H2O* → OH* + H* on Ru(0001) already carrying 2.0 × 10¹⁴ CH2CHCHCH2/cm², lateral cell area: 1.02 nm² by harmonic transition-state theory on RPBE//rev-vdW-DF2 (remark: any barrier to entering the layer is left out) → log10 of the reactive sticking coefficient at 300 °C, neglecting site blocking by the layer -8.2